DFT results

With HSE06 on r2SCAN geometries, we obtain for an In atom (bonded to 6 O at 2.11 to 2.54 Å) in amorphous indium-gallium oxide (3:1 In:Ga) (pristine, quenched model 4) (remark: such values missed their lab check, which had only other elements; a learned potential made the glass) a quadrupole coupling C_Q of ¹¹⁵In of -242 MHz. Calculations on tetragonal P42/nmc ZrO<sub>2</sub> with Y substituting 6.25% of the cation sites and F substituting 3.12% of the anion sites (zero external stress, random alloy modelled by one Zr<sub>30</sub>Y<sub>2</sub>O<sub>62</sub>F<sub>2</sub> SQS) with r2SCAN+rVV10 (remark: not checked against measurements) yield a shortest edge of the pseudocubic cell of 5.102 Å, a middle edge of the pseudocubic cell of 5.104 Å and a longest edge of the pseudocubic cell of 5.216 Å. Calculations on the gas-phase dissociative electron attachment e⁻ + SiMe4 → SiMe3⁻ + CH3 with PBE0-D3(BJ)//ωB97X-D3(BJ) (remark: not checked against measurements) yield a thermochemical threshold energy at 0 K of 3.07 eV. With PBEsol, we obtain for zinc-blende-type Al<sub>0.75</sub>Sc<sub>0.25</sub>N alloyed with La at a cation fraction of 8.33% (zero external stress, random alloy modelled by one Al<sub>32</sub>Sc<sub>12</sub>La<sub>4</sub>N<sub>48</sub> SQS) (remark: not checked against measurements) an energy relative to the wurtzite phase of 97.9 meV per formula unit.